Calculated properties

Formula	Space group	Method	Electronic density of states at the Fermi level N(E$_{F}$) [per eV per atom]
AlNb$_{2}$Ta$_{8}$	P$\bar{1}$	DFT (r2SCAN)	1.08
La3Sb2P	Fddd	r2SCAN+rVV10	0.069
Mn$_{4}$ZnMgS$_{8}$	C2/m	DFT (r2SCAN)	0.072
InRhBa$_{2}$	Amm2	DFT (r2SCAN)	0.49